r²SCAN gives In substituting for Ga (site 6 of 6) in AlGa₆P₄As₃ in Imm2, no. 44 (1 out of 12) a unit-cell edge length a of 3.945 angstrom, a b-axis lattice constant of 3.944 angstrom, a lattice parameter c of 39.03 angstrom, an average distance from the impurity site to the 4 nearest atoms of 2.526 angstrom and a volumetric strain based on volume per atom of 1.728 %.

HSE06 predicts that Se substituting for O (site 2 of 4) in TiO2(B) in C2/m (1 in 24) has a unit-cell edge length a of 12.14 angstrom, a b-axis lattice constant of 3.720 angstrom, a lattice parameter c of 6.711 angstrom, an average distance from the impurity site to the 2 nearest atoms of 2.324 angstrom and a volumetric strain based on volume per atom of 2.805 %.